{"formula": "tetragonal GdTl9Te6", "sg": "I4/m", "xc": "r2SCANh", "remark": "doubtful", "calculated largest eigenvalue gap in the neighborhood of the Fermi level [eV]": 0.860, "calculated gap between the highest occupied and lowest unoccupied levels [eV]": 0.860}
{"formula": "tetragonal Fe6Co2Pd3Ni", "sg": "P4mm", "xc": "GGA-PBEsol", "DOS near E_F (about ±0.4 eV) [states/eV per atom]": 0.847, "spin polarization around the Fermi energy [%]": -56.70, "G_H [GPa]": 87.11, "modulus of elasticity (Hill average) [GPa]": 228.2, "c11 [GPa]": 312.8, "c12 [GPa]": 99.74}
{"formula": "tetragonal ordered Fe3Ga0.5Al0.5", "sg": "P4/mmm", "case": "lead-for-aluminum substitution (Pb_Al), 1 in 4", "xc": "GGA-PBEsol", "DOS near E_F (about ±0.4 eV) [states/eV per atom]": 0.669, "spin polarization around the Fermi energy [%]": -27.92, "cell spin magnetic moment [μB]": 54.81, "maximum atom-resolved spin moment [μB]": 2.363}
{"formula": "CoNi2Al2", "sg": "I4/mmm", "case": "(001) surface, 7.2 Å film", "xc": "PBEsol+DMFT", "maximum PM-phase persistent d-shell moment [μB]": 0.197, "largest instantaneous d-shell moment m_inst [μB]": 1.320, "mass enhancement factor": 1.553}
{"formula": "rhombohedral CaZnSbH", "sg": "R-3m", "case": "germanium-for-antimony substitution (Ge_Sb), 1 in 8", "xc": "SOGGA", "ΔE_sub [eV]": 0.73}
{"formula": "monoclinic Ti5O", "sg": "C2/c", "case": "neutral titanium vacancy (V_Ti) (site 1 of 3), 36-atom cell, Ti-rich", "xc": "GGA-PBEsol", "formation energy E_f [eV]": 2.80}
{"formula": "trigonal LiNbO3", "case": "neutral fluorine at an interstitial site (F_i), 40-atom cell", "xc": "sX-LDA", "calculated gap between the highest occupied and lowest unoccupied levels [eV]": 3.000, "cell spin magnetic moment [μB]": 1, "maximum atom-resolved spin moment [μB]": 0.627}
{"formula": "tetragonal NaBeP", "sg": "P4/nmm", "xc": "GGA-PBEsol", "formation energy [eV/atom]": -0.46}
{"formula": "tetragonal La2MnZnN", "sg": "P4/mmm", "case": "neutral lanthanum vacancy (V_La), 30-atom cell", "xc": "PBEsol+DMFT", "maximum PM-phase persistent d-shell moment [μB]": 3.555, "largest instantaneous d-shell moment m_inst [μB]": 3.725}
{"formula": "orthorhombic Sc2IrPd3Si4", "sg": "C222", "case": "indium-for-palladium substitution (In_Pd) (4-fold site), 1 in 9", "xc": "PET-OMat-S (machine-learned potential)", "ΔE_sub [eV]": 2.48}
{"formula": "trigonal LiTl2GaF6 (11-20) surface", "sg": "P-3m1", "case": "11.7 Å film", "xc": "r²SCAN", "electron affinity χ [eV]": 2.18}
{"formula": "Au3Ag2In2", "sg": "P-1", "case": "(001) surface, 19.8 Å film", "xc": "MS-B86bl", "remark": "doubtful", "DOS near E_F (about ±0.2 eV) [states/eV per atom]": 0.340}
{"formula": "La2IrRh3Ga4", "sg": "P-4m2", "case": "neutral N interstitial, 30-atom cell", "xc": "HISS", "DOS near E_F (about ±0.4 eV) [states/eV per atom]": 0.332}
{"formula": "tetragonal Au8Sn", "sg": "I4/mmm", "xc": "r2SCAN+SOC", "atomic volume [Å^3/atom]": 17.9}
{"formula": "orthorhombic Mn3Pt4Ni4", "sg": "Immm", "xc": "r²SCAN", "formation energy [eV/atom]": -0.33}
{"formula": "tetragonal Ni4Au3 (100) surface", "sg": "I4/mmm", "case": "6.9 Å film", "xc": "r²SCAN", "remark": "doubtful", "E_vac − E_F [eV]": 4.74}
{"formula": "tetragonal K3NiO2", "sg": "P42/mnm", "case": "neutral native oxygen interstitial (O_i), 24-atom cell, from the pure elements", "xc": "HSE06", "remark": "doubtful: it includes the strain energy of another functional's geometry", "formation energy E_f [eV]": -1.39}
{"formula": "orthorhombic CdMg3S3Se", "sg": "Amm2", "xc": "MS2", "formation energy [eV/atom]": -1.28}
{"formula": "monoclinic Ag2GeS3 (010) surface", "sg": "Cc", "case": "12.1 Å film", "xc": "GGA-PBEsol", "electron affinity χ [eV]": 4.79}
{"formula": "stibnite Sb2S3", "sg": "Pnma", "case": "tungsten-for-antimony substitution (W_Sb) (5-fold site), 1 in 16", "xc": "LDA", "cell spin magnetic moment [μB]": 2.96, "maximum atom-resolved spin moment [μB]": 1.807}
{"formula": "orthorhombic In6NPSb4", "sg": "Pmm2", "case": "germanium-for-antimony substitution (Ge_Sb) (site 1 of 2), 1 in 8", "xc": "GGA-PBEsol", "ΔE_sub [eV]": 0.53}
{"formula": "tetragonal PdZrSb2 (100) surface", "sg": "P4/nmm", "case": "8.5 Å film", "xc": "HSE06", "remark": "doubtful: it includes the strain energy of another functional's geometry", "surface energy [J/m^2]": 1.08}
{"formula": "monoclinic MnFe3Sn2F12", "sg": "C2", "xc": "HSE06", "remark": "doubtful: the cells may differ in a second way, such as a distortion that only some of them made, so their differences needn't come from the stated change", "calculated VBM–CBM gap [eV]": 3.24}
{"formula": "Li2NbO3", "sg": "C2/m", "case": "V substituting for Nb, 1 in 6", "xc": "r²SCAN", "ΔE_sub [eV]": -0.19}